We ran ωB97X-D3(BJ) on the homogeneous gas-phase protolytic reaction between MoO$_2$Cl$_2$ and PH$_3$ producing MoO$_2$(PH$_2$)Cl and HCl and found that its Mo-P distance (new bond in the first product) is 2.43 Å, its Mo-P Mayer bond order (new bond in the first product) is 1.04, its Hirshfeld charge on the Mo in the first product is 0.82 e, its H-Cl distance (new bond in the second product) is 1.28 Å and its H-Cl Mayer bond order (new bond in the second product) is 0.99.